When Pt4Cu3Al (C2/m) is calculated with DFT-PBEsol (remark: doubtful: it relaxed to a cell whose proportions differ from the given one's by over 8%), the near-Fermi-level density of states (DOS, window half-width ≈ 0.2 eV) is 0.379 states/eV per atom, the Voigt–Reuss–Hill shear modulus is 72.67 GPa, the VRH Young's modulus is 196.6 GPa, the second-order elastic constant C11 is 313.1 GPa, the second-order elastic constant C12 is 171.2 GPa and the second-order elastic constant C13 is 202.2 GPa. We ran DFT-HSE06 on a slab model of the (10-10) surface of Mg3La3PdIn2 (slab thickness of about 13 Å, indexed in the ordered cell, In atoms nearest the surface replaced with Al) and found that its near-Fermi-level density of states (DOS, window half-width ≈ 0.2 eV) is 0.801 states/eV per atom. We ran DFT-HSE06 on Fe7Ni3 (C2/m) and found that its near-Fermi-level density of states (DOS, window half-width ≈ 0.2 eV) is 0.396 states/eV per atom, its near-EF spin polarization is -44.25 % and its highest spin moment of any atom is 3.114 μ_B. We ran HISS on the (101) surface of Sr5AgZn4 (P4/mmm) (11.2 Å film) and found that its near-Fermi-level density of states (DOS, window half-width ≈ 0.2 eV) is 0.601 states/eV per atom. When Sc4ZrRu5 (P4/mmm) is calculated with DFT-r2SCAN, the near-Fermi-level density of states (DOS, window half-width ≈ 0.2 eV) is 0.669 states/eV per atom. We ran DFT-r2SCAN on a Zr6GeSb2(10-10) slab (P-62m) (thickness t = 6.5 Å) and found that its near-Fermi-level density of states (DOS, window half-width ≈ 0.2 eV) is 0.961 states/eV per atom. We ran SCAN+rVV10 on Au4Al (I4/m) and found that its near-Fermi-level density of states (DOS, window half-width ≈ 0.2 eV) is 0.282 states/eV per atom. We ran DFT-PBEsol on a SmPt2Ge2(100) slab (P4/nmm) (thickness t = 4.3 Å) and found that its near-Fermi-level density of states (DOS, window half-width ≈ 0.2 eV) is 2.554 states/eV per atom, its near-EF spin polarization is 75.21 % and its highest spin moment of any atom is 5.603 μ_B. When TaCu2Al (P4/mmm) is calculated with DFT-HSE06, the near-Fermi-level density of states (DOS, window half-width ≈ 0.2 eV) is 0.364 states/eV per atom and the mean carrier speed at the Fermi energy is 7.709 10⁵ m/s. We ran HSE03 on a SrMgPd2(11-20) slab (R-3m) (thickness t = 9.0 Å) (remark: doubtful) and found that its near-Fermi-level density of states (DOS, window half-width ≈ 0.2 eV) is 0.358 states/eV per atom. When a Sc4Pd2CuIn(10-10) slab (R-3m) (thickness t = 6.8 Å) is calculated with DFT-r2SCAN, the near-Fermi-level density of states (DOS, window half-width ≈ 0.2 eV) is 0.699 states/eV per atom. We ran DFT-PBEsol on a Ta2Nb3Ru(010) slab (Cmmm) (thickness t = 13.6 Å) and found that its near-Fermi-level density of states (DOS, window half-width ≈ 0.2 eV) is 0.839 states/eV per atom. We ran DFT-r2SCAN on the (0001) surface of Au4Zn (R-3m) (11.4 Å film) and found that its near-Fermi-level density of states (DOS, window half-width ≈ 0.2 eV) is 0.257 states/eV per atom. We ran DFT-PBEsol on a Ti3InN(010) slab (C2/m) (thickness t = 6.2 Å) and found that its near-Fermi-level density of states (DOS, window half-width ≈ 0.2 eV) is 0.994 states/eV per atom. When the (110) surface of MgZrPdCu (F-43m) (6.8 Å film) is calculated with r²SCAN+SOC (remark: doubtful), the near-Fermi-level density of states (DOS, window half-width ≈ 0.2 eV) is 0.575 states/eV per atom. When a HfVAu4(101) slab (P4/mmm) (thickness t = 12.8 Å) is calculated with DFT (LDA), the near-Fermi-level density of states (DOS, window half-width ≈ 0.2 eV) is 0.928 states/eV per atom, the near-EF spin polarization is 39.49 % and the highest spin moment of any atom is 2.316 μ_B. We ran r²SCAN+SOC on a Ti2Ru3Ga(110) slab (P4/mmm) (thickness t = 8.6 Å) and found that its near-Fermi-level density of states (DOS, window half-width ≈ 0.2 eV) is 0.672 states/eV per atom. We ran HSEsol on a BaLa5Sb6(010) slab (C2/m) (thickness t = 13.9 Å) and found that its near-Fermi-level density of states (DOS, window half-width ≈ 0.2 eV) is 0.295 states/eV per atom. When a Hf2NbC3(001) slab (I4/mmm) (thickness t = 13.6 Å) is calculated with MVS, the near-Fermi-level density of states (DOS, window half-width ≈ 0.2 eV) is 0.186 states/eV per atom. When Ti3MoIr2 (Cmmm) is calculated with DFT-r2SCAN, the near-Fermi-level density of states (DOS, window half-width ≈ 0.2 eV) is 0.376 states/eV per atom. We ran DFT-HSE06 on Ti3Co2Cu3 (P-62m) and found that its near-Fermi-level density of states (DOS, window half-width ≈ 0.2 eV) is 0.327 states/eV per atom. When a MnFe2PtNi2(110) slab (P4mm) (thickness t = 5.6 Å) is calculated with DFT-PBEsol (remark: not the ground state), the near-Fermi-level density of states (DOS, window half-width ≈ 0.2 eV) is 0.936 states/eV per atom and the highest spin moment of any atom is 3.990 μ_B. When Ni3GeSe4 (I-42m) is calculated with DFT-r2SCAN, the near-Fermi-level density of states (DOS, window half-width ≈ 0.2 eV) is 0.721 states/eV per atom. We ran DFT-r2SCAN on the (11-20) surface of Mn2Rh3Ge (P-3m1) (8.5 Å film) and found that its near-Fermi-level density of states (DOS, window half-width ≈ 0.2 eV) is 0.494 states/eV per atom, its near-EF spin polarization is 14.07 % and its highest spin moment of any atom is 4.258 μ_B.